Simulation summary

Compound; Symmetry; Case; Functional; Distance from He to its nearest atom (at the core, charge 0) [Å]; Löwdin charge of He (at the core, charge 0) [e]; Distance of its best site from the core's centre (charge 0) [Å]; Excess Voronoi volume of its best site in the clean core (charge 0) [%]
SiC (silicon carbide); P6₃mc; helium interstitial at the 90-degree C-core basal-plane Shockley partial, 4H polytype, Burgers vector 1/3⟨1-100⟩, line along ⟨11-20⟩, glide plane (0001), core structure: glide set, with the single-period reconstruction, one defect per 12.3 Å of line; DFT-r2SCAN; 2.03; 0.10; 2.6; 1.1